DFT results

## LaDyCo4B2C2 (Amm2), 1 + 1 superlattice
DFT (r2SCAN) results
remark: not the ground state
net magnetic moment μ: 0.5 μ_B/atom

## Ag1 Ni1 (No. 65)
PBEsol+SOC results
net magnetic moment μ: 0.2 μ_B/atom

## MoWCo8Pt2 (Pmn21), 2 + 2 superlattice
r2SCAN+rVV10 results
remark: doubtful
net magnetic moment μ: 1.0 μ_B/atom

## LaAmI6 (P-3), 2 + 2 superlattice
HISS results
net magnetic moment μ: 0.8 μ_B/atom

## manganese(II) telluride (No. 225)
WC results
remark: not the ground state
net magnetic moment μ: 2.1 μ_B/atom

## CuCrTe2 (R-3m)
DFT (LDA) results
net magnetic moment μ: 0.8 μ_B/atom

## Cr1 Mn2 O8 W1 (No. 12), (2+2) SL
r2SCAN+rVV10 results
net magnetic moment μ: 0.8 μ_B/atom

## Fe3CuBi2Sb2Te4 (Pm), 1 + 1 superlattice
DFT (r2SCAN) results
remark: not the ground state
net magnetic moment μ: 0.7 μ_B/atom

## Co1 Ni1 W8 (No. 83), (1+1) SL
DFT-PBEsol results
net magnetic moment μ: 0.2 μ_B/atom

## Mn1 N1 Ni1 (No. 10), (1+1) SL
optB86b-vdW results
net magnetic moment μ: 0.5 μ_B/atom

## Zr2Mn2Co2SnPb (P-4m2), 1 + 1 superlattice
r2SCAN+rVV10 results
remark: not the ground state; doubtful: the cells may be in different spin or electronic states, so their differences needn't come from the stated change
net magnetic moment μ: 1.1 μ_B/atom

## SnMoO4 (I41md)
hybrid DFT (HSE06) results
net magnetic moment μ: 0.3 μ_B/atom